Computed values

## Zn2AgMgSe4 [Ama2]
optPBE-vdW results
N(E) within ~0.4 eV of EF: 0.399 states/eV per atom

## Mn2CrHf3Si6 [Immm]
PBE results
largest single-site spin moment (m_max): 1.470 μB

## U3O8 [P-62m], P-62m before relaxation
PBEsol results
volumetric mass density: 8.564 g/cm³
⟨dNN⟩: 2.105 angstrom
cell length a: 6.761 angstrom
cell length c: 4.124 angstrom
minimum U–neighbor distance d_min: 2.063 angstrom
lab value: U3O8 (Amm2): density = 8.3 g/cm³ (298 K)

## In5As2Sb3 [R-3m]
PBEsol results
atomic volume: 25.5 Å^3/atom